DFT results

Calculations on Si substituting for Ge in La2Ni4GeP3 in P-4m2 (1 in 4) with r2SCAN meta-GGA yield a substitution energy of -0.3 eV. With r²SCAN+rVV10, we obtain for a Se-on-S substitution in orthorhombic KNaS in Pnma, #62 (substituted fraction x = 1/8) a substitution energy of 0.1 eV. With r²SCAN-L, we obtain for an Ag-on-Ir substitution in tetragonal TiIrAl5 in P4/mmm, #123 (substituted fraction x = 1/4) (remark: doubtful: it includes the strain energy of another functional's geometry) a substitution energy of 3.3 eV. With optB86b-vdW, we obtain for a N-on-B substitution in orthorhombic Ta5GaB2 in Fmmm, #69 (substituted fraction x = 1/8) (remark: doubtful: it includes the strain energy of another functional's geometry) a substitution energy of 0.2 eV. With r²SCAN+SOC, we obtain for a Bi-on-Sb substitution in tetragonal Au2In2SnSb in P-4m2, #115 (substituted fraction x = 1/4) a substitution energy of 0.1 eV. Calculations on an Ag-on-Al substitution (next to 6 Al and 8 Ru) in tetragonal Ru2Al3 in I4/mmm, #139 (substituted fraction x = 1/15) with r²SCAN+SOC yield a substitution energy of 3.1 eV. With HSE06 hybrid DFT, we obtain for a Pt-on-Pd substitution in orthorhombic NbPdSi in Pnma, #62 (substituted fraction x = 1/8) a substitution energy of -0.5 eV. With HSE06 hybrid DFT, we obtain for W substituting for Ta in LiCu2TaSe4 in P-42m (1 in 4) (remark: doubtful: it includes the strain energy of another functional's geometry) a substitution energy of 2.7 eV. With PET-OMat-S (machine-learned potential), we obtain for a Mg-on-Zn substitution (site 2 of 3) in orthorhombic Y2AgZn4Al3 in C222, #21 (substituted fraction x = 1/12) a substitution energy of 0.6 eV. With PET-MAD-S 1.6 (machine-learned potential), we obtain for a Sn-on-Ge substitution in monoclinic HfGe2SiO8 in C2/m, #12 (substituted fraction x = 1/4) a substitution energy of 0.2 eV. With DFT (PBEsol), we obtain for a vanadium-on-Ti substitution in rhombohedral SnB2TiO6 in R-3, #148 (substituted fraction x = 1/4) a substitution energy of 2.6 eV. Calculations on an Al-on-vanadium substitution in orthorhombic MgVO3 in Cmcm, #63 (substituted fraction x = 1/8) with DFT (PBEsol) (remark: doubtful: the cell's symmetry or starting geometry may have kept it from a lower structure) yield a substitution energy of -0.7 eV. With rVV10, we obtain for a Hf-on-Sb substitution in rhombohedral Rb3SbF6 in R3, #146 (substituted fraction x = 1/4) (remark: doubtful: it includes the strain energy of another functional's geometry) a substitution energy of -4.5 eV. With r2SCAN meta-GGA, we obtain for a Cl-on-Se substitution (next to 1 Cd, 2 Hg and 1 Zn) in monoclinic Cd2HgZn3Se6 in Cm, #8 (substituted fraction x = 1/18) a substitution energy of 0.4 eV. Calculations on a Sb-on-Ge substitution in monoclinic ordered InSn0.5Ge0.5Te2 in P2/m, #10 (substituted fraction x = 1/4) with DFT-LDA yield a substitution energy of -0.1 eV. Calculations on a Nb-on-Ta substitution in orthorhombic TaWSi in Pnma, #62 (substituted fraction x = 1/8) with MS0 (remark: doubtful: it includes the strain energy of another functional's geometry) yield a substitution energy of -0.3 eV.